r2SCAN meta-GGA gives N on Se's site next to Nb on W's site in 2H-WSe2 (P63/mmc) (2H polytype, at the measured lattice, charge -1, Cs symmetry, local vibrational mode: the 3rd highest of 3) a fraction of the mode's kinetic energy localized on the defect's N atom of 0.94, a kinetic energy fraction of the mode localized on a Nb neighbor at 2.05 Å from the defect N of 0.04 and a tilt of the defect N atom's oscillation direction away from the c-axis of 63 degrees.
RPBE//rev-vdW-DF2 gives the reaction BHOC(CF3)(CHC(CF3)(O))* → BOC(CF3)(CHC(CF3)(O))* + H* on Ir(100) (remark: not checked against measurements) an energy of reaction with all species adsorbed separately of -0.86 eV.
harmonic transition-state theory on r²SCAN+rVV10//rev-vdW-DF2 predicts that the reaction SiH* → H* + Si* on Co/Si-terminated CoSi2(110) (remark: the same calculation in rev-vdW-DF2 missed its lab check on barriers) has a log10 k<sub>fwd</sub> (s⁻¹) at 200 °C of 5.5, a log10 k<sub>fwd</sub> (s⁻¹) at 300 °C of 6.9, a log10 k<sub>fwd</sub> (s⁻¹) at 400 °C of 7.9 and a log10 of the backward rate constant in site⁻¹ s⁻¹ at 300 °C and unit coverages of 10.5.
DD-PBE0 predicts that O-site Cl in amorphous Ga-Zn mixed oxide ([Ga]:[Zn] = 2:1) (at an O site originally bonded to Ga at 1.85 Å, Ga at 2.03 Å, Zn at 2.12 Å, Zn at 2.15 Å) (remark: a learned potential made the glass; not checked against measurements; one site in one model) has a Fermi level, counted upwards from the conduction band minimum, at which the ion takes two electrons and parts into a neutral O vacancy and a distant ion (charge +1) of -0.18 eV.
r²SCAN+rVV10 gives the band of the rock of PH2 bonded to Ge (one mode per cell) at the reacting site after the step PH3(g) → PH2* + H* (at two bonded surface atoms (bare Ge and bare Ge)) on otherwise H-covered Ge(110) (1.4 nm² cell) (remark: not checked against measurements; the product may have lower forms) an integrated IR absorption intensity per cell, polarised along the surface normal of 0.1 km/mol.
HSE06 hybrid DFT gives a calcium-for-gallium substitution adjacent to a carbon-for-oxygen substitution in monoclinic gallium(III) oxide (charge 0, spin 1/2, on the O site with 3 Ga at a mean 1.91 Å and the Ga site with 6 O at a mean 2.00 Å, about C1 symmetry, nucleus: C with 1 O at 1.42 Å, 2 Ga at 1.95 to 2.06 Å and 1 Ca at 2.58 Å, part of the defect and with the most spin) a ¹³C hyperfine tensor eigenvalue with the smallest absolute value of 25.2 MHz, a middle principal component of the carbon-13 HFC tensor (ordered by magnitude) of 30.6 MHz, an A(¹³C) principal value (largest in magnitude) of 230 MHz and a core-polarization contribution to the ¹³C isotropic hyperfine coupling constant of -77.8 MHz.
DFT (PBEsol) gives interstitial Cl in a stack of amorphous HfO2 between Ru(0001) electrodes (1.8 Å from the electrode's outer plane at interface 1, 10.5×10¹³ per cm²) (remark: one site in one model; only its sign was checked against measurements) an electron barrier shift (positive for an increase in effective work function) of 0.02 eV.
HSE06 at r²SCAN's lattice predicts that N on O's site next to N on O's site in rhombohedral LaAlO3 (R-3c) (charge 0, C1 symmetry, local vibrational mode: the only one found about its light atoms) (remark: its lab check passed, but had no case like this) has an ω<sub>harm</sub> of 827 cm⁻¹.
HSE06-D3(BJ)//r²SCAN+rVV10 gives the reaction Ga-O-H* + TiCl4 → Ga-O-TiCl3* + HCl (next cycle's ligand exchange; following O-H* + GaMe3 → O-GaMe2* + CH4 and then O-GaMe2* + H2O → O-GaMe(OH)* + CH4 and then O-GaMe(OH)* + H2O → O-Ga(OH)2* + CH4; the grafted Ga is bonded to one O and one OH of the surface) on α-cristobalite SiO<sub>2</sub>(101) surface with 4.9 single silanol groups/nm² (1.63 nm² cell) (remark: the starting surface has a lower form) a lowest unoccupied energy level of the product slab with respect to vacuum, without any gaseous by-product of -3.79 eV.
optB88-vdW//rev-vdW-DF2 predicts that the reaction SiF* + H* → HF* + Si* on Pt(111) (remark: not checked against measurements) has an energy of reaction with all species adsorbed separately of 1.92 eV.
r²SCAN with HSE06 band edges predicts that a sodium-for-aluminum substitution in ordered Ga<sub>0.875</sub>Al<sub>0.125</sub>As (F-43m) (an ordered alloy, in the growth that favours it most, with chemical potentials relative to the elements of -0.85 eV for Na and -1.07 eV for Al) (remark: not checked against measurements) has a ΔE<sub>f</sub>(q = 0) with the Fermi energy at the VBM of 3.01 eV, a ΔE<sub>f</sub>(q = -1) with the Fermi energy at the VBM of 3.30 eV, a ΔE<sub>f</sub>(q = -2) with the Fermi energy at the VBM of 3.77 eV and a defect formation energy at mid-gap of 2.28 eV.
PW6B95-D3(BJ)//ωB97X-D3(BJ) predicts that the encounter complex in the gas-phase protolytic reaction of Ga(CH<sub>3</sub>)(OH)<sub>2</sub> with H<sub>2</sub>O yielding Ga(OH)<sub>3</sub> and CH<sub>4</sub> (singlet) (remark: not checked against measurements) has an enthalpy relative to the separated reactants at 298 K of -46.3 kJ mol⁻¹.